First-principles data

Task: estimate the DFT-HSE06 result for a Ga dangling bond (backed by three N) after O addition, near the interface of SiO2 on the polar faces of GaN (Ga-face GaN(0001)/SiO2, interface no. 1, 0.7 Å on the GaN side) (remark: one site in one model; the passivant also bonds to other atoms; this method missed its lab check).
Answer: isotropic HFCC (17O) of the atom with the largest spin population, charge state 0 -47.5 MHz

Q: What does DFT-r2SCAN give for a Zn atom (neighbours O at 1.89, 1.95, 2.02 and 2.06 Å; nearest metal In at 3.03 Å; 2.35 Å from the defect) at interstitial H (charge +1; as a hydroxyl; nearest metals Zn at 2.4 Å, Zn at 2.4 Å, In at 2.7 Å, In at 2.9 Å and Ga at 3.0 Å) in amorphous In-Ga-Zn-O (In:Ga:Zn = 3:1:1) (remark: not checked against measurements; a learned potential made the glass; without the cell's charged background, about 0.2 eV higher per unit of positive charge; with the core hole its sign may differ)?
A: The ΔEB(Zn 1s, initial state) with respect to the pristine-film Zn average is 0.26 eV and the defect-induced initial-state shift in the Zn 1s binding energy of the same atom is 0.41 eV.

Task: estimate the harmonic transition-state theory on r2SCAN+rVV10//rev-vdW-DF2 result for the Si3H8* → SiH3SiH2SiH2* + H* step on Si-terminated TaSi2(10-12) at a CH3O precoverage of 7.9 nm⁻² (lateral cell area: 1.53 nm²) (remark: the same calculation in rev-vdW-DF2 missed its lab check on clean surfaces' barriers; the layer has a lower arrangement that the search missed; the surface itself rearranges; counts from the reactant's rearranged layer; the top may be too high, as its layer is in a higher form than the reactant's; the search may have missed a lower arrangement of the layer; may include a further rebuilding of the surface; getting through the layer probably has a higher barrier).
Answer: log10(reaction probability per collision from the gas) at 300 °C, site blocking by the layer ignored -11.3

Q: What does DFT (LDA) give for 5L MoSe2 (AbA BcB AbA CaC AbA) (anion positions in capital letters, lowest atomic plane first) (remark: not checked against measurements)?
A: The difference in mean electrostatic potential at the atomic sites (layer 2 minus layer 1, counted from the bottom) is -49.8 mV, the difference in mean electrostatic potential at the atomic sites (layer 3 minus layer 2, counted from the bottom) is 64.2 mV, the difference in mean electrostatic potential at the atomic sites (layer 4 minus layer 3, counted from the bottom) is 65.7 mV and the difference in mean electrostatic potential at the atomic sites (layer 5 minus layer 4, counted from the bottom) is -78.3 mV.

Task: estimate the B3LYP-D4/C-PCM result for the NH3-promoted aqueous-phase hydrolysis of the Si-O linkage in the Si(OSiH3)3-OSiH3 cluster representing SiO2 (with 3 extra explicit water molecules and 1 M etchant, via an associative route) (remark: this method missed its lab check).
Answer: G(top) − G(bottom) at 25 °C for the two points that set the ωB97M-V barrier 72.5 kJ/mol

Q: What does transition-state theory on RPBE with r2SCAN+rVV10's prefactor give for an individual Mg adatom at the Al(111) B-step with triangular microfacets (remark: the same calculation in r2SCAN+rVV10 missed its lab check on barriers)?
A: The ledge-diffusion hop rate per path along the step bottom at 25 °C is 1.9e+08 s⁻¹, the ledge-diffusion hop rate per path along the step bottom at 100 °C is 1.4e+09 s⁻¹, the ledge-diffusion hop rate per path along the step bottom at 250 °C is 1.3e+10 s⁻¹ and the ledge-diffusion hop rate per path along the step bottom at 400 °C is 4.4e+10 s⁻¹.

Task: estimate the PBEsol (partly with r2SCAN force constants) + T-matrix and Boltzmann transport result for Al on C's site in 4H-SiC [P63mc] (4H polytype, hexagonal (h) C site, charge +3, 2 unpaired electrons, Al relaxed off the site, like an interstitial beside a vacancy, no free-carrier scattering, 1e20 defects/cm³, averaged over directions) (remark: the same calculation in r2SCAN missed its lab check on dopants that give free carriers; the defect's scattering is probably a little low; leaves out scattering by the defect's spin or reorientation; from a small supercell, whose images affect the defect strongly).
Answer: lattice thermal conductivity at 300 K with defect scattering from force-constant changes only 125 W/m·K

Q: What does ωB97M-V/SMD//B3LYP-D4 give for the splitting of the Ta–N bond of TaO(OH)2-NHTaO(OH)2 (a molecular model of the oxidised surface of tantalum nitride) on reaction with H3PO4 in water (3 additional explicit waters, etchant concentration 1 mol/L, via initial coordination of the entering group to the metal) (remark: this method missed its lab check; no saddle was found, so a constrained structure stands in for it; includes the metal's uptake of water; the metal may hold too few waters; forms with a further bridge, which can be much lower, were left out)?
A: The ΔG(separated reactants → Ta-N cleavage TS3) at 25 °C is -112.3 kJ/mol.

Task: estimate the DFT-HSE06 result for Pd on Ti's site in rutile TiO2 [P42/mnm] (charge +2, spin 1, about Cs symmetry, nucleus: Ti with 6 O at 1.81 to 2.14 Å, 2.14 Å from the atom with the most spin) (remark: a lower, rearranged state exists).
Answer: local spin population from Voronoi analysis -0.034 electrons, local s-channel spin population (PAW-sphere projection) -0.002 electrons, integrated p spin density inside the atomic PAW sphere -0.005 electrons and d-orbital spin population in the atom's PAW sphere -0.031 electrons

Task: estimate the RPBE + transition-state theory with a kT/h prefactor result for missing O atom near the interface of a SiO2 film on Si(001) (0.1 Å into the Si from interface 1, total charge 0, reaction: Si-Si + HCl → Si-Cl + H-Si) (remark: one path at one site in one model; not checked against measurements).
Answer: log10 of the ZPE-corrected forward rate constant in s⁻¹ at 125 °C -0.9, log10 of the ZPE-corrected forward rate constant in s⁻¹ at 400 °C 5.0, zero-point-corrected log10 of the reverse reaction rate in s⁻¹ at 125 °C 7.6 and zero-point-corrected log10 of the reverse reaction rate in s⁻¹ at 400 °C 10.0

Q: What does RPBE//rev-vdW-DF2 give for the reaction of adsorbed NH with adsorbed O to give adsorbed OH and adsorbed N on the Al-terminated (100) surface of NiAl?
A: The activation energy relative to the separately adsorbed reactants is 1.26 eV.

Task: estimate the DFT-r2SCAN result for an O atom (bonded to 2 Ga and 1 Zn; 3.79 Å from the defect) at interstitial H (charge -1; as a hydroxyl; nearest metals Ga at 2.4 Å, Ga at 2.6 Å, Ga at 2.9 Å, Zn at 3.0 Å and Ga at 3.1 Å) in amorphous Ga-Zn oxide (Ga:Zn = 2:1) (remark: such values missed their lab check; a learned potential made the glass; metals trap two of the electrons).
Answer: ¹⁷O C_Q 5.26 MHz and EFG asymmetry parameter η 0.66

Q: What does ωB97X-D3(BJ) give for the post-reactive complex for PtF6 + BCl3 → PtClF5 + BCl2F (ligand exchange, gas phase) (triplet multiplicity)?
A: The Pt–F distance (bond broken in the reaction) is 3.45 Å, the Mayer bond order (MBO) of the Pt–F bond cleaved during the reaction is 0.00, the B–Cl distance (bond broken in the reaction) is 3.29 Å, the Mayer bond order (MBO) of the B–Cl bond cleaved during the reaction is 0.00, the Pt–Cl distance (bond formed in the reaction) is 2.28 Å and the Mayer bond index of the Pt-Cl bond that the reaction creates is 0.75.

Q: What does HSE06 + transition-state theory with r2SCAN prefactors give for V_O containing one H in amorphous In_3Ga_2Zn_1O_x (averaged over sites) (remark: a learned potential made the glass; not checked against measurements; in r2SCAN it would probably ionise first at some sites)?
A: The log10 k_hop(100 °C) in s⁻¹, minimum-Ea transfer of H from a metal cation to a lattice oxygen giving OH, charge state +1 is -1.9, the log10 k_hop(250 °C) in s⁻¹, minimum-Ea transfer of H from a metal cation to a lattice oxygen giving OH, charge state +1 is 2.4 and the log10 k_hop(400 °C) in s⁻¹, minimum-Ea transfer of H from a metal cation to a lattice oxygen giving OH, charge state +1 is 4.8.

Q: What does optB88-vdW//rev-vdW-DF2 give for CH3NC(CH3)NCH2 adsorbed on the (10-11) facet of Ni2Al3 with Al as the terminating layer (remark: the same calculation in rev-vdW-DF2 missed its lab check)?
A: The adsorption energy (negative values indicate binding) is -4.17 eV and the formation energy E_f with respect to gaseous CH4, NH3 and H2 is 1.86 eV.

Task: estimate the rev-vdW-DF2//r2SCAN+rVV10 result for the etch step (*N)(*O)2Si(OH) + H2O(g) + H2O(g) → (*N)(*O)Si(OH)2 + *OH + H2O(g) (H2O breaking the Si-O back bond, with a second H2O as the proton's relay) on amorphous Si2N2O with NH2, OH and NH surface densities of 1.7, 3.4 and 3.4 nm⁻², respectively (Si site with initial Si-O bond lengths of 1.62, 1.63 and 1.63 Å and Si-N of 1.71 Å, cleavage of the 1.63 Å bond, 1.18 nm² surface cell) (remark: not checked against measurements; a better way to the gas may need less; its edge-sharing tetrahedra may be unusually reactive; one patch of a glass that a learned potential made; one site of one small amorphous model; the surface is metastable, as it has a lower form).
Answer: desorption energy of the gas-phase product 1.03 eV